Simulation summary

CsKPdSe2 (Pmmn) | r2SCAN+rVV10 | ν (strongest Raman line): 197 cm⁻¹ | differential Raman cross-section per unit volume of the most intense peak above 50 cm⁻¹: 689.0 10⁻⁹ per cm and steradian | total Raman dS/dΩ (non-LO modes with ω > 50 cm⁻¹): 1626.6 10⁻⁹ per cm and steradian | Raman peak area ratio A_strongest/A_total for non-LO modes above 50 cm⁻¹: 42 % | highest Γ-point phonon frequency without LO–TO splitting: 232 cm⁻¹
BeTiO3 (Cmcm) | HSE06 hybrid DFT | cell volume per atom: 9.5 A^3/atom
Hg8Sb3O4F15 (P-1) | r2SCAN with independent particles and HSE06's gap, at 589 nm | birefringence at 589 nm (if below the direct band gap): 0.422 | refractive index n at 589 nm (below the direct band gap): 1.95
TiTa3B4 (Pmm2) | r2SCAN+rVV10 | cell volume per atom: 11.0 A^3/atom
ZrVGe (I4/mmm) | r2SCAN meta-GGA | largest atomic magnetic moment: 1.26 μ_B | saturation magnetic polarisation J_s: 0.00 T | magnitude of the spin polarization at the Fermi level: 0.0 % | energy of the lowest non-ferromagnetic order relative to the ferromagnetic state: -49 meV per magnetic atom
BAsS4 (I-4) | r2SCAN meta-GGA | theoretical E_g: 1.62 eV
Pb4Ta2TeSe3 (R3m) | r2SCAN+rVV10 | formation energy per atom: -0.48 eV/atom
InGaS3 (R3m) | r2SCAN+rVV10, averaged at 300 K | average effective mass of holes: 1.20 m₀